Computed values

Crystal; Symmetry; Case; Method; Remark; Result
tetragonal HfZr₂TiO₈; No. 121; +2% biaxial strain in the (001) plane, other dimensions held; HSEsol; -; calculated energy band gap 5.09 eV
GaAlO3; P21/m; on the lattice of ScAlO3; HSE06; -; "nearest-neighbor distance averaged over all atoms 1.856 angstrom; mean distance between the gallium site and the 6 closest atoms 2.076 angstrom"
orthorhombic NiSn₄; No. 69; -; optPBE-vdW; -; volume per atom 24.9 Å³ per atom
hexagonal YPd₂Al; No. 194; -; rMS-RPBEl; doubtful: it includes the strain energy of another functional's geometry; ΔHf -0.98 eV per atom
CrB-type zirconium monosilicide; -; -; PBEsol; -; "polycrystalline transverse sound velocity 4.119 km s⁻¹; θD from the mean sound velocity 525.9 K"
tetragonal LiAgAl₂Te₄; No. 82; -; r2SCAN; without LO-TO splitting; highest-frequency Γ mode without LO–TO splitting 327 cm^-1
orthorhombic Hf₃BN₂; No. 71; -1.5% biaxial strain in the (001) plane; r2SCAN; -; volume per atom 12.1 Å³ per atom
In2SnGeTe6; P31m; -; HSE06+D3(BJ); -; ΔHf -0.23 eV per atom